Computed values

formula & case & theory & remark & transition-state energy relative to the gas-phase molecule and pristine glass [eV] & barrier height from the molecule's lowest-energy configuration adjacent to the bond [eV] \\
\hline
amorphous SiO$_2$ network & reaction Si-O + HBr → Si-Br + H-O of one molecule with one Si-O bond, local geometry of one site selected for a low transition state: Si–O 1.64 Å, Si–O–Si 128°, 4 O nearest neighbours at the attacked Si, 2 Si at the leaving O & r2SCAN on r2SCAN+rVV10 geometries & barely checked against measurements; a learned potential made the glass; probably about 0.2 eV too low, to judge by coupled cluster on molecules & 0.88 & 0.89 \\